Computed values

| crystal | space group | system | method | remark | initial-state ΔBE(C 1s) vs. defect-free crystal (single atom at r = 1.3 Å from defect center) [eV] | C 1s binding energy shift from the defect-free crystal in the initial-state approximation, for one atom 2.5 Å from the defect centre (lower value of 2 site types at this distance) [eV] | C 1s BE(defective) − BE(pristine), initial state only, single atom, higher-valued of 2 kinds of site at 2.5 Å from the defect centre [eV] | C 1s binding energy shift from the defect-free crystal in the initial-state approximation, for one atom 2.6 Å from the defect centre (lower value of 2 site types at this distance) [eV] | C 1s BE(defective) − BE(pristine), initial state only, single atom, higher-valued of 2 kinds of site at 2.6 Å from the defect centre [eV] | Si 2p binding energy shift from the defect-free crystal in the initial-state approximation, for one atom 2.7 Å from the defect centre (lower value of 2 site types at this distance) [eV] |
|---|---|---|---|---|---|---|---|---|---|---|
| 4H-SiC | P6₃mc, No. 186 | Sc_Si-Ti_Si associate, 4H phase, q = -1, Si lattice site with 4 Si–C distances of 1.88–1.89 Å | DFT (r2SCAN) | such values missed their lab check | -1.33 | -0.75 | -0.69 | -1.32 | -1.22 | -0.53 |